We ran r²SCAN on O_C in Mo₃Al₂C in No. 213 (sublattice concentration 1/4) and found that its energy of substitution is -1.47 eV.